First-principles data

According to DFT-r2SCAN, La$_2$N$_6$NpPu in P2$_1$/c, monoclinic has a hole mass (along a) of 5.0 m_e, a hole mass (normal to the ab plane) of 12 m_e and a hole mass (along b) of 16 m_e.